First-principles data

Calculations on Ge(Al)–Hf(Al) in alpha-alumina (charge +1, spin 1/2, about C3 symmetry, nucleus: Al with 6 O at 1.81 to 2.03 Å, 3.77 Å from the atom with the most spin, mean of 3 alike) with hybrid DFT (HSE06) (remark: this charge is never the stable one; the isotropic part lacks core polarization) yield a smallest-magnitude principal value of the ²⁷Al hyperfine tensor of 6.50 MHz, an aluminum-27 A-tensor principal value ranked second by magnitude of 6.92 MHz and a largest-magnitude principal value of the ²⁷Al hyperfine tensor of 9.42 MHz.